Simulation summary

crystal & symmetry & system & theory & remark & result \\
\hline
FeGaV(110) surface & I4mm, #107 & 10.0 Å thick layer & DFT-PBEsol & - & density of electronic states g(E) within roughly 0.2 eV on either side of the Fermi level 0.930 states/eV per atom \\
RhRuVZn & F-43m, #216 & - & DFT-PBEsol & - & density of electronic states g(E) within roughly 0.2 eV on either side of the Fermi level 0.242 states/eV per atom; average band velocity magnitude at EF 3.223 10⁵ m/s; Voigt–Reuss–Hill shear modulus 100.5 GPa; Hill Young's modulus EH 265.7 GPa; elastic modulus C11 363.2 GPa; elastic modulus C12 190.4 GPa \\
FeIr2Rh(100) surface & I-4m2, #119 & 7.5 Å thick layer & DFT (r2SCAN) & - & density of electronic states g(E) within roughly 0.2 eV on either side of the Fermi level 0.974 states/eV per atom; spin polarization around the Fermi energy -5.07 %; maximum local spin moment 3.341 Bohr magnetons \\
Pd3Te & - & (110) slab, with a thickness of about 14 Å & HSEsol & - & density of electronic states g(E) within roughly 0.2 eV on either side of the Fermi level 0.275 states/eV per atom \\
CuPd2Ta(100) surface & I4/mmm, #139 & 7.7 Å thick layer & mBEEF & - & density of electronic states g(E) within roughly 0.2 eV on either side of the Fermi level 0.751 states/eV per atom \\
Co5NiRu & R3m, #160 & - & DFT (r2SCAN) & - & density of electronic states g(E) within roughly 0.2 eV on either side of the Fermi level 0.920 states/eV per atom; spin polarization around the Fermi energy -45.51 %; maximum local spin moment 1.995 Bohr magnetons \\
Pt5W & R32, #155 & - & DFT (LDA) & - & density of electronic states g(E) within roughly 0.2 eV on either side of the Fermi level 0.884 states/eV per atom \\
Cu5Rh(110) surface & P4/mmm, #123 & 7.3 Å thick layer & vdW-DF3-opt1 & doubtful & density of electronic states g(E) within roughly 0.2 eV on either side of the Fermi level 0.851 states/eV per atom \\